* rhombohedral Cs₂CuNi₃F₁₂ [R-3m]: r2SCAN+U asymmetry parameter of the electric field gradient at Ni 0.05
* orthorhombic BaPb₂HgF₈ [Pmmm]: r²SCAN asymmetry parameter of the electric field gradient at Pb 0.55
* tetragonal Ba₂RhAu₃In₄ [P-4m2]: r²SCAN asymmetry parameter of the electric field gradient at Ba 0.00
* hexagonal Y₃Mg₃RhAu₂ [P-62m]: r²SCAN asymmetry parameter of the electric field gradient at Y 0.23
* BaLaGe [Cmcm]: r²SCAN asymmetry parameter of the electric field gradient at Ge 0.54
* monoclinic Co₂Ni₂Pt₃ [C2/m]: r²SCAN asymmetry parameter of the electric field gradient at Co 0.81
* orthorhombic ZrAuInGa [Pmmm]: r²SCAN asymmetry parameter of the electric field gradient at Zr 0.12, main component V_zz of the EFG tensor at Au 17.0 ×10²¹ V/m², asymmetry parameter of the electric field gradient at Au 0.03
* tetragonal La₂Pt₄Zn₃Ge [P-4m2]: r²SCAN asymmetry parameter of the electric field gradient at La 0.23